First-principles data

We ran LAK on La at Zr's lattice site in an m-ZrO₂(010) stack between TiN(001) electrodes, excess O 5.5 nm⁻² (2.8 Å from the electrode's outer plane at interface 1, at a site bonded to 7 O, 9.2×10¹³ per cm²) (remark: one site in one model; includes a wider rearrangement of the stack; another form of the defect shifts it differently; only its sign was checked against measurements) and found that its ΔΦ_B,n (> 0 when the effective work function increases) is 0.25 eV. When Nb substituting for Hf in a stack of monoclinic HfO₂(010) sandwiched between Mo(110) electrodes with 5.6 extra O atoms/nm² (3.2 Å from the electrode's outer plane at interface 1, in the monoclinic HfO2, at a site bonded to 7 O, 9.4×10¹³ per cm²) is calculated with LAK (remark: one site in one model; only its sign was checked against measurements), the ΔΦ_B,n (> 0 when the effective work function increases) is -0.15 eV. We ran r2SCAN on interstitial H in a stack of orthorhombic Hf0.5Zr0.5O2 between TiN(111) electrodes (1.8 Å from the electrode's outer plane at interface 2, 6.3×10¹³ per cm²) (remark: one site in one model; the oxide holds a little charge at the Fermi level; only its sign was checked against measurements) and found that its ΔΦ_B,n (> 0 when the effective work function increases) is 0.05 eV. We ran r2SCAN on the Si_Ti substitution in the TiN(001)/amorphous HfO₂/TiN(001) sandwich containing 5.2 extra O per nm² (0.9 Å from the electrode's outer plane at interface 1, at a site bonded to 5 N + 1 O, 8.6×10¹³ per cm²) (remark: one site in one model; the defect moves or rebonds away from this site; includes another atom's leaving its site; only its sign was checked against measurements) and found that its ΔΦ_B,n (> 0 when the effective work function increases) is -0.38 eV. When C on O's site in a stack of amorphous SiO2 between W(110) electrodes with 1.8 more O per nm² (1.2 Å from the electrode's outer plane at interface 1, at a site bonded to 1 Si + 2 W, 8.8×10¹³ per cm²) is calculated with HSE06 (remark: one site in one model; only its sign was checked against measurements), the ΔΦ_B,n (> 0 when the effective work function increases) is 0.07 eV. When substitutional Si on the Hf site in the Ti₃AlC(001)/m-HfO₂(001)/Ti₃AlC(001) metal–insulator–metal stack (2.9 Å from the electrode's outer plane at interface 1, at a site bonded to 6 O, 7.5×10¹³ per cm²) is calculated with r2SCAN (remark: one site in one model; another form of the defect shifts it differently; only its sign was checked against measurements), the ΔΦ_B,n (> 0 when the effective work function increases) is 0.05 eV. We ran HSE06 on H-substituted O site in an a-Al₂O₃ stack with W(110) electrodes on both sides and 6.2 more O per square nanometre (1.5 Å from the electrode's outer plane at interface 1, at a site bonded to 1 Al + 3 W, 8.8×10¹³ per cm²) (remark: one site in one model; the defect moves or rebonds away from this site; another form of the defect shifts it differently; only its sign was checked against measurements) and found that its ΔΦ_B,n (> 0 when the effective work function increases) is 0.22 eV. We ran LAK on an O vacancy in a stack of amorphous Al2O3 between Ru(0001) electrodes (3.6 Å from the electrode's outer plane at interface 2, in the amorphous Al2O3, at a site bonded to 3 Al, 10.5×10¹³ per cm²) (remark: one site in one model; only its sign was checked against measurements) and found that its ΔΦ_B,n (> 0 when the effective work function increases) is 0.05 eV. We ran LAK on N_i in a supercell of amorphous HfO₂ between TaN(001) electrode slabs (2.1 Å from the electrode's outer plane at interface 1, 8.0×10¹³ per cm²) (remark: one site in one model; only its sign was checked against measurements) and found that its ΔΦ_B,n (> 0 when the effective work function increases) is 0.13 eV. We ran LAK on V_O in the a-Al₂O₃/Mo(110) stack (two Mo(110) electrodes, O excess of 6.2 nm⁻²) (1.2 Å from the electrode's outer plane at interface 1, at a site bonded to 1 Al + 3 Mo, 8.9×10¹³ per cm²) (remark: one site in one model; only its sign was checked against measurements) and found that its ΔΦ_B,n (> 0 when the effective work function increases) is -0.05 eV. When N-substituted O site in an a-SiO₂ stack with Ru(0001) electrodes on both sides and 1.1 more O per square nanometre (4.4 Å from the electrode's outer plane at interface 1, in the amorphous SiO2, at a site bonded to 2 Si, 10.5×10¹³ per cm²) is calculated with r2SCAN (remark: one site in one model; only its sign was checked against measurements), the ΔΦ_B,n (> 0 when the effective work function increases) is 1.62 eV. We ran LAK on N on O's site in a stack of monoclinic HfO2(010) between W(110) electrodes with 5.6 more O per nm² (1.7 Å from the electrode's outer plane at interface 1, at a site bonded to 2 Hf + 2 W, 9.4×10¹³ per cm²) (remark: one site in one model; only its sign was checked against measurements) and found that its ΔΦ_B,n (> 0 when the effective work function increases) is 0.10 eV. When Si on Al's site in a stack of amorphous Al2O3 between TiN(001) electrodes with 5.2 more O per nm² (2.2 Å from the electrode's outer plane at interface 1, at a site bonded to 1 N + 5 O, 8.6×10¹³ per cm²) is calculated with r2SCAN (remark: one site in one model; only its sign was checked against measurements), the ΔΦ_B,n (> 0 when the effective work function increases) is -0.16 eV. When an O vacancy in a stack of amorphous HfO2 and amorphous SiO2 between TiN(001) electrodes with 1.7 more O per nm² (2.0 Å from the electrode's outer plane at interface 2 (with the amorphous SiO2), at a site bonded to 1 Si + 1 Ti, 8.6×10¹³ per cm²) is calculated with HSE06 (remark: one site in one model; only its sign was checked against measurements), the ΔΦ_B,n (> 0 when the effective work function increases) is 0.20 eV. We ran PBEsol on interstitial C in a stack of amorphous SiO2 between Mo(110) electrodes with 1.8 more O per nm² (in the electrode's outer plane at interface 1, 8.9×10¹³ per cm²) (remark: one site in one model; includes a wider rearrangement of the stack; only its sign was checked against measurements) and found that its ΔΦ_B,n (> 0 when the effective work function increases) is -0.10 eV. When N on O's site in a stack of amorphous Ta₂O₅ between TiN(001) electrodes with 5.2 more O per nm² (2.0 Å from the electrode's outer plane at interface 1, at a site bonded to 1 Ta + 1 Ti, 8.6×10¹³ per cm²) is calculated with LAK (remark: one site in one model; only its sign was checked against measurements), the ΔΦ_B,n (> 0 when the effective work function increases) is 0.09 eV. When H_O in a-HfO₂ between ruthenium electrodes with (0001) surfaces (1.0 Å from the electrode's outer plane at interface 1, at a site bonded to 3 Hf + 1 Ru, 10.5×10¹³ per cm²) is calculated with PBEsol (remark: one site in one model; the defect moves or rebonds away from this site; only its sign was checked against measurements), the ΔΦ_B,n (> 0 when the effective work function increases) is -0.17 eV. When V_O in a monoclinic-HfO₂(010) stack between Pt(111) electrodes (2.1 Å from the electrode's outer plane at interface 1, at a site bonded to 2 Hf + 1 Pt, 9.4×10¹³ per cm²) is calculated with PBEsol (remark: one site in one model; only its sign was checked against measurements), the ΔΦ_B,n (> 0 when the effective work function increases) is -0.21 eV. When substitutional Al on the Hf site in the W(001)/orthorhombic Hf₀.₅Zr₀.₅O₂/W(001) stack (3.1 Å from the electrode's outer plane at interface 1, in the orthorhombic Hf0.5Zr0.5O2, at a site bonded to 6 O, 7.5×10¹³ per cm²) is calculated with r2SCAN (remark: one site in one model; another form of the defect shifts it differently; only its sign was checked against measurements), the ΔΦ_B,n (> 0 when the effective work function increases) is -0.02 eV. We ran PBEsol on V_O defect in a stack of a-SiO₂ sandwiched between Pt(111) electrodes (1.5 Å from the electrode's outer plane at interface 1, at a site bonded to 2 Pt + 1 Si, 9.9×10¹³ per cm²) (remark: one site in one model; includes a wider rearrangement of the stack; only its sign was checked against measurements) and found that its ΔΦ_B,n (> 0 when the effective work function increases) is 0.08 eV. When N_O in a-Al₂O₃ between platinum electrodes with (111) surfaces (1.1 Å from the electrode's outer plane at interface 1, at a site bonded to 2 Al + 1 Pt, 9.9×10¹³ per cm²) is calculated with HSE06 (remark: one site in one model; the defect moves or rebonds away from this site; includes a wider rearrangement of the stack; another form of the defect shifts it differently; run without spin; only its sign was checked against measurements), the ΔΦ_B,n (> 0 when the effective work function increases) is -0.01 eV. We ran r2SCAN on oxygen interstitial in a TiN(001)/amorphous SiO₂/TiN(001) sandwich with 1.7 additional oxygen atoms per nm² (1.8 Å from the electrode's outer plane at interface 2, 8.6×10¹³ per cm²) (remark: one site in one model; only its sign was checked against measurements) and found that its ΔΦ_B,n (> 0 when the effective work function increases) is 0.13 eV.